Calculated properties

With r²SCAN, we obtain for TiPt2 (Cmcm, no. 63) an average QTAIM atomic volume of Ti of 9.0 Å^3 and an average QTAIM atomic volume of Pt of 18.6 Å^3.